Simulation summary

crystal; symmetry; case; functional; remark; result
hexagonal YZn₃Sb₃; P6₃/mmc; -; GGA-PBEsol; without LO-TO splitting; maximum zone-center phonon frequency (no LO-TO splitting) 232 1/cm
Ca2AgIn; Fm-3m; -; DFT-LDA; -; "near-Fermi-level density of states (DOS, window half-width ≈ 0.2 eV) 0.672 states/eV per atom; Fermi velocity averaged over the Fermi surface 6.374 10⁵ m/s"
ZnGa2O4; Imma; -; HISS; doubtful; harmonic mean of the directional hole effective masses 1.664 m_0
monoclinic La₃ScSe₄O₄; C2; -; GGA-PBEsol; -; formation energy -2.55 eV/atom
orthorhombic InGa₂AuAs₄; Pmm2; -; MACE-MPA-0 (machine-learned potential); -; volume per atom 25.6 Å3/atom
monoclinic ordered Sr₀.₅Ca₀.₅BiF₅; C2; -; SOGGA; doubtful: the cell and its end members may not have kept one structure; energy relative to the composition-weighted average of SrBiF₅ and CaBiF₅ in their C2/c forms 2.048 meV per atom
orthorhombic Sb₃GaN₂As₂; Cmm2; in the In₃GaN₂As₂ lattice; DFT-LDA; -; near-Fermi-level density of states (DOS, window half-width ≈ 0.2 eV) 0.326 states/eV per atom
monoclinic TlSiTe₃; C2/m; -; r2SCAN+rVV10; -; mean distance d_avg of the 6 nearest atoms from the Tl site 3.096 Å